| compound | symmetry | system | theory | remark | result |
|---|---|---|---|---|---|
| MgV₂S₆ | C2/m | (001)-plane biaxial strain: +1.5% | r²SCAN | doubtful | static dielectric constant 18.5 |
| AgCuGa | Cc | - | GGA-PBEsol | - | mean distance from the Ga site to its 12 nearest neighbours 2.739 Å |